DFT results

compound & case & method & remark & result \\
\hline
vacuum-separated HfO₂ (110) slab containing 2 cation planes and constructed from the tetragonal structure (space group P42/nmc) & indexed on a 3.6 × 3.6 × 5.2 Å cell, in-plane lattice relaxed, with areas as cut, bare & r2SCAN+rVV10 & not checked against measurements; the film left that phase as it relaxed, and what it became depends on the search & average bond distance in metal layer 1 counting inward from the surface (mean of top and bottom) 2.043 Å \\
a free-standing (100) film of 8 cation layers cut from tetragonal (P42/nmc) Hf0.5Zr0.5O2 & indexed on a 3.6 × 3.6 × 5.2 Å cell, Hf and Zr in alternate planes, with 1 × (O replaced by NH) on each face per 37 Å² cell & r2SCAN+rVV10 & not checked against measurements; it may have no barrier to the lower form; only metastable & average bond distance in metal layer 1 counting inward from the surface (mean of top and bottom) 2.120 Å; average bond distance in metal layer 2 counting inward from the surface (mean of top and bottom) 2.146 Å; average bond distance in metal layer 3 counting inward from the surface (mean of top and bottom) 2.179 Å; average bond distance in metal layer 4 counting inward from the surface (mean of top and bottom) 2.165 Å \\